DFT results

DFT (LDA) gives CSe2 in P42/mnm, tetragonal (at a pressure of 3 GPa) a cell volume per atom of 21.7 A^3/atom.
DFT-r2SCAN predicts that Zr3Ir2Cu in Cmmm, orthorhombic (uniaxial [001] strain of -4.5%) (remark: doubtful) has an elastic strain energy of 11.16 meV atom⁻¹.